Simulation summary

crystal	system	method	remark	energy of the heaped or upright form relative to the flat-lying form [eV]
Sb_5 on clean ZrN(100)	unreacted with the surface	GGA-PBEsol	the same calculation in r2SCAN+rVV10 missed its lab check; the flat form isn't level	0.39
Ag_4 cluster on β-Si₃N₄(101̄0) with 4.5 NH₂ and 4.5 NH groups per nm²	unreacted with the surface	HSE06+D3(BJ)//r2SCAN+rVV10	the same calculation in r2SCAN+rVV10 missed its lab check	0.38